Calculated properties

HSE06@PBE run on orthorhombic SnSi3O8 (Cmmm) finished: calculated largest energy gap near the Fermi level = 5.510 eV, calculated E_gap (HOMO-LUMO) = 5.510 eV